Simulation summary

Calculations on chlorine incorporated on the oxygen sublattice in TiO2-II (1 out of 16) with r2SCAN+rVV10 yield a net spin magnetization integrated over the cell of 1 μB and a largest atomic spin magnetic moment of 0.294 μB.